Computed values

crystal  space group  theory  average volume per atom [Å3/atom]
KBi(IO3)4  Pnc2  r2SCAN+rVV10  15.2
Cs2GeV2O8  P-3  r2SCAN+rVV10  17.9
ErScWO6  P312  DFT (r2SCAN)  12.5
Li3CuSi  P-6m2  r2SCAN+rVV10  16.0
SrPt2Ga2  I4/mmm  DFT (r2SCAN)  20.1
Tb4O3Cl6  P-31m  r2SCAN+rVV10  22.3
LaRe4Ge2  I41/amd  DFT (r2SCAN)  18.2
Rb2Po2O5  Pba2  DFT (r2SCAN)  19.2
LiNiZnSb  F-43m  DFT (r2SCAN)  14.6
BaPbAlTaO6  F-43m  DFT (r2SCAN)  12.4
CsAu2PS4  I222  r2SCAN+rVV10  26.8
Ti2Ge2SbTe  P4/nmm  DFT (r2SCAN)  20.2